DFT results

At the rev-vdW-DF2 level, the reaction SiH2Cl2* → SiHCl2* + H* on Ni/Si-terminated NiSi(111) precovered with 1.7 CH2CHCH2 per nm² (1.16 nm² cell) (remark: the saddle is mainly another motion than the bond's breaking) shows a Si-H distance in the transition state (breaking bond) of 1.57 Å, a magnitude of the transition state's imaginary frequency (rigid slab) of 42 cm-1, a net Bader charge on the adsorbate in the transition state of -0.08 e and a zero-point correction to the forward barrier of -0.02 eV.